Computed values

Crystal & Space group & Case & Method & Distance from C to Ge (the 3 nearest Ge) [Å] & Stretching force constant between C and Ge (the 3 nearest Ge) [eV/Å²] \\
\hline
rutile GeO2 & P42/mnm & C on O's site, charge -1, 1 unpaired electron & DFT-HSE06 & 1.88 & 17.8 \\